crystal & space group & system & functional & remark & result \\
\hline
wurtzite zinc oxide & - & complex of a S atom occupying an O lattice site and an interstitial H atom, charge +1, atom: O with 1 H at 0.98 Å and 3 Zn at 2.03 to 2.07 Å, 1.0 Å from the defect & r2SCAN meta-GGA & - & Bader charge of O (ground state) -1.30 e; change in the Bader charge of O (from the perfect crystal) -0.03 e \\
Mo(110), with half a layer of O in threefold hollows (2×1) & - & surface O atom (bonded to 3 Mo, and to Al of the adsorbate; 0.2 Å above the adsorbate-free surface's top heavy atom) beside intact adsorbed AlMe2Cl, coverage 0.89 per nm² & r2SCAN on r2SCAN+rVV10 geometries & at best metastable, as a reacted form is lower & Bader charge of O (ground state) -1.35 e; Bader charge of O (with the core hole, counting its charge) -0.88 e \\
sapphire (alumina) & - & O self-interstitial, charge state 0 & r2SCAN meta-GGA & - & Bader charge of O (one atom 2.8 Å from the defect's centre) -1.67 e; Bader charge of O (one atom 3.0 Å from the defect's centre) -1.67 e; Bader charge of O (one atom 3.2 Å from the defect's centre) -1.67 e \\
a-SiO$_{2}$ (4.1 OH/nm²) & - & O atom (in a molecule with no bond to the surface; bonded to C and Si; accepting an H bond from O) of intact adsorbed (3-aminopropyl)triethoxysilane, adsorbate coverage of 0.69 per nm² & r2SCAN on r2SCAN+rVV10 geometries & one small patch, and a learned potential made the glass; the surface is metastable, as it has a lower form & Bader charge of O (ground state) -1.39 e; Bader charge of O (with the core hole, counting its charge) -0.80 e; adsorbate's gain of Bader electrons with the core hole (which overstates the charge transfer) 0.07 \\
m-zirconia & - & Sc atom occupying a Zr lattice site, charge state -1 & r2SCAN meta-GGA & - & Bader charge of O (mean over 2 atoms 2.1 Å from the defect's centre) -1.29 e; Bader charge of O (mean over 2 atoms 2.2 Å from the defect's centre, the lower in value of 2 sorts there) -1.36 e; Bader charge of O (one atom 2.2 Å from the defect's centre, the higher in value of 2 sorts there) -1.29 e; Bader charge of O (mean over 2 atoms 2.3 Å from the defect's centre) -1.35 e; Bader charge of Zr (one atom 3.3 Å from the defect's centre) 2.65 e; Bader charge of Zr (mean over 4 atoms 3.4 Å from the defect's centre) 2.65 e \\
pristine surface of amorphous InGaZnO$_{4}$ & - & surface O atom (bonded to H, Ga and In; donating an H bond to O; 0.3 Å below the adsorbate-free surface's top heavy atom) beside reacted HBr (split into Br (on Zn) and H (on O)), adsorbate coverage of 0.86 per nm² & r2SCAN on r2SCAN+rVV10 geometries & one small patch, and a learned potential made the glass; other products may be lower & Bader charge of O (ground state) -1.25 e; Bader charge of O (with the core hole, counting its charge) -0.81 e \\
baddeleyite-type hafnium oxide & - & B atom occupying a Hf lattice site, charge state -1 & r2SCAN meta-GGA & - & Bader charge of O (mean over 3 atoms 1.6 Å from the defect's centre) -1.48 e; Bader charge of O (one atom 2.7 Å from the defect's centre) -1.30 e; Bader charge of O (mean over 3 atoms 2.8 Å from the defect's centre) -1.28 e; Bader charge of Hf (one atom 3.0 Å from the defect's centre) 2.61 e; Bader charge of O (one atom 3.2 Å from the defect's centre) -1.36 e; Bader charge of Hf (mean over 2 atoms 3.3 Å from the defect's centre) 2.66 e \\
HfZrO4 & Pc & N on O's site, polar orthorhombic phase, Hf and Zr in alternate (001) planes, charge +3, on the O site with 2 Zr at 2.04 to 2.16 Å and 1 Hf at 2.13 Å, atom: O with 1 N at 1.45 Å, 2 Hf at 2.13 to 2.22 Å and 1 Zr at 2.58 Å, 1.4 Å from the defect & r2SCAN meta-GGA & - & Bader charge of O (ground state) -0.88 e; change in the Bader charge of O (from the perfect crystal) 0.44 e \\
TiN(001)/a-HfO$_{2}$/TiN(001) (+5.2 O/nm²) & - & O atom (bonded to 1 Mg at 1.91 Å and 2 Hf at 2.00 to 2.04 Å; bonded to the added Mg; 4.2 Å into the amorphous HfO2 from the electrode's outer plane) at Mg on Hf's site (3.1 Å into the amorphous HfO2 from the electrode's outer plane) in a stack & r2SCAN meta-GGA & one small model of the interface; the stack has a lower, rebuilt form & Bader charge of O (ground state) -1.38 e; gain of electrons on the atom with a core hole (in the bands within about 1 eV of the Fermi level) 0.00 \\
bixbyite scandium oxide & - & interstitial H atom, charge -1, atom: O with 4 Sc at 2.03 to 2.14 Å, 2.3 Å from the defect & r2SCAN meta-GGA & - & Bader charge of O (ground state) -1.36 e; change in the Bader charge of O (from the perfect crystal) 0.02 e \\
TiN(111), with a full layer of O in the places of the next N, and H on one O in three & - & surface O atom (bonded to 3 Ti, and to Hf of the adsorbate; level with the adsorbate-free surface's top heavy atom; one of 3 alike) beside the adsorbed product of the step O-H* + HfCl4 → O-HfCl3* + HCl, coverage 1.08 per nm² & r2SCAN on r2SCAN+rVV10 geometries & an idealized termination; the product may have lower forms & Bader charge of O (ground state) -1.30 e; Bader charge of O (with the core hole, counting its charge) -0.84 e \\
Ru(0001) with a quarter monolayer of atomic oxygen adsorbed at hcp hollows in a (2×2) arrangement & - & O atom (bonded to C, and to Ru of the surface; one of 3 alike) of intact adsorbed W(CO)6, adsorbate coverage of 0.99 per nm² & r2SCAN on r2SCAN+rVV10 geometries & at best metastable, as a reacted form is lower & Bader charge of O (ground state) -1.11 e; Bader charge of O (with the core hole, counting its charge) -0.74 e; adsorbate's gain of Bader electrons with the core hole (which overstates the charge transfer) 0.86 \\
bixbyite In2O3 & Ia-3 & interstitial H next to interstitial O, charge -1, atom: O with 4 In at 2.03 to 2.53 Å and 1 O at 2.44 Å, 2.4 Å from the defect & r2SCAN meta-GGA & - & Bader charge of O (ground state) -1.28 e; change in the Bader charge of O (from the perfect crystal) 0.01 e \\
bare, unpassivated NiSi(010) (space group No. 62, Pnma setting, b shortest) & - & O atom (in CO; bonded to C) of reacted Mo(CO)6 (split into C5MoO5 (on Ni and Si) and CO (on Ni)), adsorbate coverage of 0.89 per nm² & r2SCAN on r2SCAN+rVV10 geometries & the thin slab distorts; the surface is metastable, as it has a lower form; other products may be lower & Bader charge of O (ground state) -1.13 e; Bader charge of O (with the core hole, counting its charge) -0.70 e; adsorbate's gain of Bader electrons with the core hole (which overstates the charge transfer) 0.97 \\